Calculated properties

Cleavage through a sheet of Mn on Cu sites in the (111) plane of Cu (Fm-3m) (4.52 Mn per nm² or 1 per 4 primitive cells of the plane, neutral cell, cut between atomic planes 2.06 Å apart) was studied in RPBE on rescaled r2SCAN geometries (remark: the same calculation in r2SCAN missed its lab check), where its segregation energy per Mn atom from the bulk to the relaxed fracture surface (negative for an embrittler) equals 0.00 eV and its relative change in relaxed W_sep vs. the pure crystal equals 0.0 %.